Calculated properties

[r2SCAN+D3(BJ)-ATM] Bi2SSe2 (Pnma), (010) surface, 4.1 Å film: ionization potential = 5.98 eV